{"formula": "ReHf2B2", "sg": "P4/mbm", "xc": "r2SCAN", "modulus of rigidity (G) [GPa]": 181, "tensile modulus [GPa]": 435}
{"formula": "Ir2TaMg", "sg": "I4/mmm", "xc": "r2SCAN", "modulus of rigidity (G) [GPa]": 123, "tensile modulus [GPa]": 315}
{"formula": "CdAg2GeSe4", "sg": "Pc", "xc": "r2SCAN+rVV10", "modulus of rigidity (G) [GPa]": 13, "tensile modulus [GPa]": 35}
{"formula": "InRu5Hf4", "sg": "P4/mmm", "xc": "r2SCAN", "modulus of rigidity (G) [GPa]": 105, "tensile modulus [GPa]": 268}
{"formula": "TiGdO3", "sg": "Pnma", "xc": "r2SCAN", "modulus of rigidity (G) [GPa]": 81, "tensile modulus [GPa]": 213}
{"formula": "PtCo15Mg16Ge16", "sg": "I-42m", "xc": "r2SCAN", "modulus of rigidity (G) [GPa]": 52, "tensile modulus [GPa]": 131}
{"formula": "CeGeSi", "sg": "I41md", "xc": "r2SCAN", "modulus of rigidity (G) [GPa]": 22, "tensile modulus [GPa]": 59}
{"formula": "CaAg2Zn9", "sg": "I41/amd", "xc": "r2SCAN", "modulus of rigidity (G) [GPa]": 30, "tensile modulus [GPa]": 81}
{"formula": "AlPrLa", "sg": "P63/mmc", "xc": "r2SCAN", "modulus of rigidity (G) [GPa]": 17, "tensile modulus [GPa]": 46}
{"formula": "NbSiO4", "sg": "Pnma", "xc": "r2SCAN", "modulus of rigidity (G) [GPa]": 77, "tensile modulus [GPa]": 193}
{"formula": "ScZr", "sg": "P-6m2", "xc": "r2SCAN+rVV10", "modulus of rigidity (G) [GPa]": 41, "tensile modulus [GPa]": 105}
{"formula": "Hf5NbC5", "sg": "C2/m", "xc": "r2SCAN", "modulus of rigidity (G) [GPa]": 161, "tensile modulus [GPa]": 390}
{"formula": "ZnMg2S3", "sg": "Cmc21", "xc": "r2SCAN+rVV10", "modulus of rigidity (G) [GPa]": 24, "tensile modulus [GPa]": 63}
{"formula": "Y4CO3", "sg": "Pm-3m", "xc": "r2SCAN", "modulus of rigidity (G) [GPa]": 108, "tensile modulus [GPa]": 263}
{"formula": "W3Fe2Li2O12", "sg": "Pbcn", "xc": "r2SCAN", "modulus of rigidity (G) [GPa]": 23, "tensile modulus [GPa]": 61}
{"formula": "MnBa2Te3", "sg": "Pnma", "xc": "r2SCAN+rVV10", "modulus of rigidity (G) [GPa]": 18, "tensile modulus [GPa]": 46}
{"formula": "Li2Sr2Nb3O10", "sg": "I4/mmm", "xc": "r2SCAN+rVV10", "modulus of rigidity (G) [GPa]": 80, "tensile modulus [GPa]": 198}
{"formula": "In3AgBa6", "sg": "Amm2", "xc": "r2SCAN+rVV10", "modulus of rigidity (G) [GPa]": 8, "tensile modulus [GPa]": 22}
{"formula": "Ga5VTi6", "sg": "P2/m", "xc": "r2SCAN", "modulus of rigidity (G) [GPa]": 68, "tensile modulus [GPa]": 172}
{"formula": "Ga4V2Mg", "sg": "I4/mmm", "xc": "r2SCAN", "modulus of rigidity (G) [GPa]": 61, "tensile modulus [GPa]": 153}
{"formula": "Ir2Si", "sg": "Pnma", "xc": "r2SCAN", "modulus of rigidity (G) [GPa]": 118, "tensile modulus [GPa]": 313}
{"formula": "Na3Au2Bi3", "sg": "Cmcm", "xc": "r2SCAN", "modulus of rigidity (G) [GPa]": 9, "tensile modulus [GPa]": 25}
{"formula": "Co5Fe4", "sg": "I4/mmm", "xc": "r2SCAN+rVV10", "modulus of rigidity (G) [GPa]": 116, "tensile modulus [GPa]": 293}
{"formula": "Gd(SeO3)Cl", "sg": "Pnma", "xc": "r2SCAN", "modulus of rigidity (G) [GPa]": 19, "tensile modulus [GPa]": 50}
{"formula": "Sc3Hf2N4", "sg": "C2/m", "xc": "r2SCAN", "modulus of rigidity (G) [GPa]": 128, "tensile modulus [GPa]": 314}
{"formula": "AlCuCa2", "sg": "Fm-3m", "xc": "r2SCAN+rVV10", "modulus of rigidity (G) [GPa]": 21, "tensile modulus [GPa]": 55}
{"formula": "Ni5Si", "sg": "Cmmm", "xc": "r2SCAN", "modulus of rigidity (G) [GPa]": 98, "tensile modulus [GPa]": 258}
{"formula": "AlI3Cl6", "sg": "C2/c", "xc": "r2SCAN", "modulus of rigidity (G) [GPa]": 3, "tensile modulus [GPa]": 7}
{"formula": "HgBeGe2As4", "sg": "I-4", "xc": "r2SCAN", "modulus of rigidity (G) [GPa]": 42, "tensile modulus [GPa]": 105}
{"formula": "SnZnNa2S4", "sg": "I-4", "xc": "r2SCAN", "modulus of rigidity (G) [GPa]": 11, "tensile modulus [GPa]": 30}
{"formula": "cadmium silicon diphosphide chalcopyrite", "xc": "r2SCAN", "modulus of rigidity (G) [GPa]": 43, "tensile modulus [GPa]": 110}
{"formula": "Y3SbTe2", "sg": "P-3m1", "xc": "r2SCAN+rVV10", "modulus of rigidity (G) [GPa]": 34, "tensile modulus [GPa]": 87}